Within HSE, a magnesium–nitrogen defect pair (Mg_In–N_O) in cubic In2O3 (charge +1, spin 1/2, on the In site with 6 O at a mean 2.19 Å, about C1 symmetry, nucleus: O with 1 Mg at 2.03 Å and 3 In at 2.13 to 2.23 Å, 3.16 Å from the atom with the most spin) is found to have a local p-channel spin population (PAW-sphere projection) of 0.016 electrons.